DFT results

At the MACE-MPA-0 (machine-learned potential) level, monoclinic Pt2NiPdGe2Si2 (No. 6) (m/n superlattice, m = 1, n = 1) shows a Voigt–Reuss–Hill shear modulus of 54.81 GPa, a VRH-averaged elastic modulus E of 146.8 GPa and a highest Γ-point phonon frequency of the simulation cell of 335.4 1/cm.

At the GGA-PBEsol level, tetragonal ordered AlSb0.5As0.5 (No. 115) (m/n superlattice, m = 2, n = 2) shows a Voigt–Reuss–Hill shear modulus of 32.85 GPa and a VRH-averaged elastic modulus E of 83.74 GPa.

According to MACE-MPA-0 (machine-learned potential), monoclinic GeCAs2O (No. 9) has a Voigt–Reuss–Hill shear modulus of 16.37 GPa, a VRH-averaged elastic modulus E of 42.52 GPa, a highest Γ-point phonon frequency of the simulation cell of 961.1 1/cm, a ν (Hill average) of 0.299, an isotropic aggregate V_P of 3.502 km s⁻¹ and a polycrystalline shear wave velocity of 1.876 km s⁻¹.

According to SevenNet-0 (machine-learned potential), tetragonal TiWO4 (No. 113) (m/n superlattice, m = 2, n = 2) (remark: doubtful: it relaxed to a cell whose proportions differ from the given one's by over 8%) has a Voigt–Reuss–Hill shear modulus of 60.35 GPa, a VRH-averaged elastic modulus E of 163.8 GPa, a ν (Hill average) of 0.357, an isotropic aggregate V_P of 6.197 km s⁻¹, a polycrystalline shear wave velocity of 2.923 km s⁻¹ and an elastic Debye temperature θ_D of 432.8 K.

At the SevenNet-l3i5 (machine-learned potential) level, triclinic Ba2AsPBr2 (No. 1) (m/n superlattice, m = 1, n = 1) shows a Voigt–Reuss–Hill shear modulus of 10.46 GPa, a VRH-averaged elastic modulus E of 28.25 GPa, a highest Γ-point phonon frequency of the simulation cell of 288.3 1/cm, a ν (Hill average) of 0.350, an isotropic aggregate V_P of 3.220 km s⁻¹ and a polycrystalline shear wave velocity of 1.545 km s⁻¹.

At the PET-MAD-S 1.6 (machine-learned potential) level, Cd2ZnHgSe2Te2 (Pc) (2 + 2 superlattice) shows a Voigt–Reuss–Hill shear modulus of 16.50 GPa, a VRH-averaged elastic modulus E of 44.04 GPa, a ν (Hill average) of 0.335, an isotropic aggregate V_P of 3.279 km s⁻¹, a polycrystalline shear wave velocity of 1.634 km s⁻¹ and an elastic Debye temperature θ_D of 175.0 K.

According to PET-MAD-S 1.6+D3(BJ) (machine-learned potential), trigonal HfSSe (No. 156) has a Voigt–Reuss–Hill shear modulus of 22.13 GPa, a VRH-averaged elastic modulus E of 54.72 GPa, an elastic stiffness c11 of 128.7 GPa, an elastic stiffness c12 of 25.96 GPa, an elastic stiffness c13 of 8.74 GPa and an elastic stiffness c33 of 33.98 GPa.

According to PET-OMat-S (machine-learned potential), monoclinic RuPtNi2Si4 (No. 6) (m/n superlattice, m = 1, n = 1) has a Voigt–Reuss–Hill shear modulus of 68.62 GPa, a VRH-averaged elastic modulus E of 182.1 GPa and a highest Γ-point phonon frequency of the simulation cell of 458.2 1/cm.

At the PET-OMat-S (machine-learned potential) level, tetragonal NiRuSi4 (No. 129) (m/n superlattice, m = 2, n = 2) shows a Voigt–Reuss–Hill shear modulus of 33.17 GPa and a VRH-averaged elastic modulus E of 93.12 GPa.

At the GGA-PBEsol level, hexagonal Cu2ScGaO4 (No. 187) (m/n superlattice, m = 2, n = 2) shows a Voigt–Reuss–Hill shear modulus of 49.90 GPa, a VRH-averaged elastic modulus E of 135.1 GPa, a ν (Hill average) of 0.353, an isotropic aggregate V_P of 6.394 km s⁻¹, a polycrystalline shear wave velocity of 3.045 km s⁻¹ and an elastic Debye temperature θ_D of 448.0 K.

At the Stillinger-Weber (force field) level, monoclinic Cd4S2TeSe (No. 6) (m/n superlattice, m = 1, n = 1) shows a Voigt–Reuss–Hill shear modulus of 31.18 GPa, a VRH-averaged elastic modulus E of 78.38 GPa, a ν (Hill average) of 0.257, an isotropic aggregate V_P of 4.198 km s⁻¹, a polycrystalline shear wave velocity of 2.401 km s⁻¹ and an elastic Debye temperature θ_D of 262.7 K.

According to PET-OMat-S+D3(BJ) (machine-learned potential), In2Ga2SSe3 (P3m1) has a Voigt–Reuss–Hill shear modulus of 16.02 GPa, a VRH-averaged elastic modulus E of 40.61 GPa, an elastic stiffness c11 of 74.19 GPa, an elastic stiffness c12 of 22.14 GPa, an elastic stiffness c13 of 10.13 GPa and an elastic stiffness c33 of 42.21 GPa.

At the PET-MAD-S 1.6 (machine-learned potential) level, orthorhombic ordered Zr0.5Ti0.5Ge (No. 38) shows a Voigt–Reuss–Hill shear modulus of 38.64 GPa, a VRH-averaged elastic modulus E of 103.6 GPa and a highest Γ-point phonon frequency of the simulation cell of 266.3 1/cm.

According to MACE-MPA-0 (machine-learned potential), tetragonal Li6O2BrCl (No. 123) (m/n superlattice, m = 1, n = 1) has a Voigt–Reuss–Hill shear modulus of 39.82 GPa, a VRH-averaged elastic modulus E of 97.00 GPa, a ν (Hill average) of 0.218, an isotropic aggregate V_P of 6.609 km s⁻¹, a polycrystalline shear wave velocity of 3.968 km s⁻¹ and an elastic Debye temperature θ_D of 564.5 K.

According to SevenNet-0 (machine-learned potential), orthorhombic Mn2NiCuBiSb (No. 25) (m/n superlattice, m = 1, n = 1) has a Voigt–Reuss–Hill shear modulus of 22.38 GPa, a VRH-averaged elastic modulus E of 61.93 GPa and a highest Γ-point phonon frequency of the simulation cell of 202.0 1/cm.

At the EAM (force field) level, monoclinic PtAg2Au2 (No. 10) (m/n superlattice, m = 1, n = 1) shows a Voigt–Reuss–Hill shear modulus of 36.60 GPa, a VRH-averaged elastic modulus E of 101.6 GPa, a ν (Hill average) of 0.388, an isotropic aggregate V_P of 3.494 km s⁻¹, a polycrystalline shear wave velocity of 1.494 km s⁻¹ and an elastic Debye temperature θ_D of 198.2 K.

At the PET-OMat-S (machine-learned potential) level, monoclinic Cd2Hg2Zn2Se3S3 (No. 6) (m/n superlattice, m = 1, n = 1) shows a Voigt–Reuss–Hill shear modulus of 18.32 GPa and a VRH-averaged elastic modulus E of 48.98 GPa.

According to MACE-MPA-0 (machine-learned potential), monoclinic NiPtPd2Si4 (No. 6) (m/n superlattice, m = 1, n = 1) has a Voigt–Reuss–Hill shear modulus of 65.42 GPa, a VRH-averaged elastic modulus E of 172.1 GPa and a highest Γ-point phonon frequency of the simulation cell of 373.6 1/cm.

At the PET-OMAD-S (machine-learned potential) level, orthorhombic InAlAsBi (No. 25) shows a Voigt–Reuss–Hill shear modulus of 19.38 GPa, a VRH-averaged elastic modulus E of 51.13 GPa and a highest Γ-point phonon frequency of the simulation cell of 305.2 1/cm.

According to PET-OMAD-S (machine-learned potential), monoclinic Zr2PdPtSi4 (No. 6) (m/n superlattice, m = 1, n = 1) has a Voigt–Reuss–Hill shear modulus of 60.53 GPa, a VRH-averaged elastic modulus E of 160.8 GPa and a highest Γ-point phonon frequency of the simulation cell of 369.6 1/cm.

At the PET-OMAD-S (machine-learned potential) level, MoWO6 (P21/m) (2 + 2 superlattice) shows a Voigt–Reuss–Hill shear modulus of 81.00 GPa, a VRH-averaged elastic modulus E of 204.2 GPa, a ν (Hill average) of 0.261, an isotropic aggregate V_P of 6.686 km s⁻¹, a polycrystalline shear wave velocity of 3.805 km s⁻¹ and an elastic Debye temperature θ_D of 523.2 K.

At the EAM (force field) level, CoPtPdNi (Pmmm) shows a Voigt–Reuss–Hill shear modulus of 59.47 GPa, a VRH-averaged elastic modulus E of 163.0 GPa and a highest Γ-point phonon frequency of the simulation cell of 258.3 1/cm.

At the PET-MAD-S 1.6 (machine-learned potential) level, orthorhombic PbSi2Ge3 (No. 44) shows a Voigt–Reuss–Hill shear modulus of 35.70 GPa, a VRH-averaged elastic modulus E of 90.19 GPa, a highest Γ-point phonon frequency of the simulation cell of 390.2 1/cm, a ν (Hill average) of 0.263, an isotropic aggregate V_P of 4.505 km s⁻¹ and a polycrystalline shear wave velocity of 2.554 km s⁻¹.

According to MACE-MPA-0 (machine-learned potential), ScInGa2O6 (P-3m1) (1 + 1 superlattice) has a Voigt–Reuss–Hill shear modulus of 74.49 GPa, a VRH-averaged elastic modulus E of 194.4 GPa, a highest Γ-point phonon frequency of the simulation cell of 635.6 1/cm, a ν (Hill average) of 0.305, an isotropic aggregate V_P of 6.875 km s⁻¹ and a polycrystalline shear wave velocity of 3.642 km s⁻¹.